Task: estimate the r2SCAN+rVV10 result for the reaction Si-H + NH3 → Si-NH2 + H2 of one molecule with one Si-H bond in hydrogenated amorphous silicon, with 10% H (modelled as H12Si108) (at one 1.5 Å bond picked as typical, with the attacked Si bonded to H at 1.50, Si at 2.35, Si at 2.36 and Si at 2.36 Å, and the leaving H to 1 Si, at the transition state) (remark: a learned potential made the glass; the highest of 2 saddles).
Answer: magnitude of the imaginary frequency with all other glass atoms fixed 1049 cm⁻¹, leaving-group distance d(Si–H_lg) at the attacked Si 2.66 Å, interatomic distance from the attacked Si center to the N of the reacting molecule 1.80 Å, separation of the migrating hydrogen from the molecule-derived nitrogen 1.28 Å and H(leaving)–H(transferred) distance 1.04 Å